Computed values

Al3GaN3P (space group Pm); GGA-PBEsol; energy of mixing ΔE_mix (reference states: Al₄N₃P and Ga₄N₃P, both in space group Pm): 2.121 meV/atom